Within PET-OMat-S (machine-learned potential), Sr3Al2As3P (C2) (+2.4% [100] uniaxial strain, lateral dimensions fixed) is found to have an energy relative to the unstrained cell of 3.823 meV/atom and a uniaxial stress, positive in tension of 1.812 GPa.